{"compound": "orthorhombic ZnCeRbSe3", "space_group": "Cmcm", "method": "r²SCAN+rVV10", "magnitude of the Zn quadrupole coupling constant [MHz]": 12.8, "highest pure quadrupole resonance frequency of zinc [MHz]": 3.82}
{"compound": "monoclinic Tl3Br7Cl", "space_group": "Cm", "method": "r²SCAN+rVV10", "occupied Cl 3p band centre relative to the VBM [eV]": -3.24}
{"compound": "orthorhombic IrB2", "space_group": "Pmmn", "method": "DFT-r2SCAN", "nearest-neighbour B–B distance [Å]": 1.81, "first-neighbor distance r(Ir–B) [Å]": 2.15}
{"compound": "trigonal AuCo8Hf3", "space_group": "P3m1", "method": "DFT-r2SCAN", "plasma frequency ωp [eV]": 2.62, "RMS Fermi velocity [×10⁵ m/s]": 1.78, "ρλ [×10⁻¹⁶ Ω m²]": 16.1, "minimum plasma frequency [eV]": 2.59, "maximum plasma frequency [eV]": 2.67, "best-axis ρλ [×10⁻¹⁶ Ω m²]": 16.0}
{"compound": "cubic CaBa4Sb3O12", "space_group": "Im-3m", "system": "121Sb Mössbauer effect", "method": "DFT-r2SCAN", "Sb Mössbauer isomer shift with respect to InSb [mm/s]": 3.73, "quadrupolar coupling constant at the Sb nucleus [mm/s]": 10.88, "electric field gradient Vzz at Sb [×10²¹ V/m²]": -24.8, "EFG asymmetry parameter η at the Sb site": 0.00}
{"compound": "BaIr2Zn", "space_group": "R-3m", "method": "DFT-r2SCAN", "worst-axis resistivity scaling figure of merit ρ0 × λ [×10⁻¹⁶ Ω m²]": 215}
{"compound": "trigonal MgGd6Si2S14", "space_group": "P3", "method": "DFT-r2SCAN", "calculated electronic band gap [eV]": 2.32}
{"compound": "tetragonal Sn3AuRh4La2", "space_group": "P-4m2", "method": "DFT-r2SCAN", "ε′(633 nm)": -2.0, "ε″(633 nm)": 18}
{"compound": "monoclinic OsTlNa2Br8", "space_group": "P2/m", "method": "r²SCAN+rVV10", "E_f [eV per atom]": -0.84}
{"compound": "Y4As3P", "space_group": "Cmmm", "method": "DFT-r2SCAN", "CIE L*": 66, "CIELAB red-green coordinate a*": 1, "color parameter b*": 1, "C* value in CIELAB color space": 2}
{"compound": "LiNbO3-type OsLiO3", "space_group": "R3c", "method": "r²SCAN shifted to the HSE06 gap", "ordinary index no at 589 nm (E ⊥ c)": 5.67, "index of refraction for c-polarized light (589 nm)": 6.57}
{"compound": "K3NbBr2Cl6", "space_group": "C2/m", "method": "r²SCAN+rVV10 shifted to the HSE06 gap", "RI (long-wavelength limit)": 1.86, "ε_inf": 3.47, "optical constant n at 589 nm": 2.17, "long-wavelength Δn": 0.054, "refractive-index anisotropy at 589 nm": 0.165, "direct absorption onset at α = 1 μm⁻¹ [eV]": 2.10}